- Li₄Na₃RbO₄ (Pm): DFT (PBEsol) mean Rb–neighbor distance (18 nearest neighbors) 3.066 Å, mean Na–neighbor distance (18 nearest neighbors) 2.905 Å